Computed values

* monoclinic hafnium dioxide, pair made of a H interstitial and Zr replacing Hf (H_{i}–Zr_{Hf}), total spin moment of 1 μB in the 0 charge state and 0 μB in the -1 charge state, with a metastable structure in the -1 charge state: hybrid DFT (HSE06) (remark: one charge is never the lowest (negative U)) transition level above valence band (0/-1) 5.55 eV, transition level below conduction band (0/-1) 0.17 eV